exchange reaction NbI5(g) + SiH(CH3)3(g) → NbHI4(g) + SiI(CH3)3(g) / ωB97X-D3(BJ) / first reactant's reacting Nb–I bond length: 2.60 Å / Nb–I Mayer bond order in the first reactant (reacting bond): 1.27 / Hirshfeld charge of Nb in the first reactant: 0.46 e / d(Si–H) of the reacting bond in the second reactant: 1.49 Å / Mayer bond order of the second reactant's reacting silicon–hydrogen bond: 0.94 / net atomic charge of Si in the second reactant from Hirshfeld analysis: 0.36 e